Computed values

With r²SCAN+U, we obtain for FeTaO4 (I41md) a bulk modulus of 222 GPa.